Calculated properties

| compound | space group | system | functional | average κ_L at room temperature (BTE, r2SCAN) [W/(m·K)] | 300 K lattice thermal conductivity (LTC) in the lowest-κ direction from r2SCAN Boltzmann transport calculations [W/(m·K)] | r2SCAN Boltzmann-transport lattice thermal conductivity anisotropy (highest/lowest direction) at room temperature | average frequency-normalised phonon linewidth at room temperature (Boltzmann transport, r2SCAN) [%] | off-diagonal share of the lattice thermal conductivity at room temperature from r2SCAN Boltzmann transport [%] |
|---|---|---|---|---|---|---|---|---|
| NaCuTe | F-43m, No. 216 | temperature: 300 | Boltzmann equation in r2SCAN+rVV10 | 0.86 | 0.86 | 1.00 | 6.40 | 10.00 |
| SrCaGe | Pnma, No. 62 | temperature: 300 | Boltzmann equation in r2SCAN | 1.81 | 1.67 | 1.13 | 1.55 | 7.65 |
| HgCd3Te4 | P-43m | temperature: 300 | Boltzmann equation in r2SCAN+rVV10 | 1.24 | 1.24 | 1.00 | 4.10 | 7.82 |